| Compound | Space group | Case | Functional | Remark | Defect formation energy [eV] |
|---|---|---|---|---|---|
| cubic calcium titanate | Pm3̄m | neutral vacant Ca site, 40-atom cell, from the pure elements | DFT (PBE) | doubtful: it includes the strain energy of another functional's geometry | 8.0 |